DFT results

AlN in the flat-layer P6_3/mmc-type hexagonal structure (planarity imposed), 16.7% of cation sites occupied by In, Al40In8N48 SQS supercell, one configuration, coherent with wurtzite (0001) at -1% biaxial strain
functional: PBEsol
remark: not checked against measurements
energy above the wurtzite film: 549.7 meV per formula unit

a-In–Ga–Zn–O with cation ratio In:Ga:Zn = 3:1:2, O atom (neighbours In at 2.08 Å (which has 6 O), In at 2.14 Å (5 O), In at 2.15 Å (5 O), In at 2.63 Å (5 O); 2.65 Å from the defect) at an O vacancy (charge 0; the missing O was bonded to 3 In; nearest metals In at 1.8 Å, In at 1.8 Å, In at 2.1 Å, Ga at 3.6 Å and Zn at 3.7 Å), broadening width 1 eV, energies corrected to reproduce the experimental peak in ZnO
functional: r2SCAN with half a core hole
remark: such values missed their lab check; a learned potential made the glass
E_onset (O K-edge, σ = 0.25 Mb): 530.84 eV
center of mass of the O K-edge XAS spectrum between 528 and 548 eV: 538.17 eV
oxygen K-edge absorption peak energy (1st of 3 peaks): 533.1 eV
hν at the 2nd of 3 O K-edge absorption maxima: 537.3 eV
hν at O K-edge XAS peak 3 of 3: 547.4 eV